crystal & case & functional & isosteric heat of adsorption (Q$_{st}$) [kJ/mol] & diffusion barrier [RT] & base-10 logarithm of the Henry's law coefficient in mmol/g/bar \\
\hline
SiO$_{2}$ molecular sieve with the ATO structure at 1 bar and 310 K & single-component Xe & VASP (rev-vdW-DF2) & 35.7 & 0.688 & 1.90 \\